Calculated properties

## Cu4Y3Si3Ge (Imm2, orthorhombic)
SevenNet-0 (machine-learned potential) results
volume: 17.1 Å³ per atom

## Sc4C2F (R-3m, rhombohedral)
r²SCAN results
lowest optical phonon at the zone centre (negative if imaginary): 51.08 cm⁻¹

## CuIrRu, slab cut parallel to the (101) plane, about 10 Å thick, with Ag for the outermost Cu
HISS results
density of states within about 0.2 eV of the Fermi level: 0.633 states/eV per atom

## Ag2GeS2Te (Imm2, orthorhombic), (100) surface plane, 6.2 Å film
r²SCAN results
electron affinity: 4.48 eV

## PtRu4 (P63/mmc, hexagonal), (10-10) surface plane, 7.0 Å film
r²SCAN+rVV10+SOC results
remark: doubtful: it includes the strain energy of another functional's geometry
surface energy: 3.15 J/m²

## ordered Hf0.5Ti0.5Si2 (F222, orthorhombic), (110) surface plane, 4.2 Å film
LDA results
calculated band gap: 0.00 eV

## TlNaFr2F6 (Fm-3m, cubic), neutral missing Fr atom (v_{Fr}), 40-atom cell
r²SCAN+D4 results
net spin moment of the cell: 1 μB

## ordered Sn0.5Ge0.5O2 (Pmmm, orthorhombic), (100) surface plane, 7.6 Å film
HSE06 results
ionization energy: 7.63 eV